Computed values

- Ni8In3GaN2 in P21/m, (001) surface: DFT (r2SCAN) (remark: on (001), C next to Ni, O to Ga, In and Ni) DFT-r2SCAN energy of side-by-side CO₂ dissociation products -0.48 eV
- In₅Se in C2/m, monoclinic, (20-1) slab: DFT (r2SCAN) (remark: on the In side of (20−1), nearest to In) DFT-r2SCAN energy of side-by-side CO₂ dissociation products 0.70 eV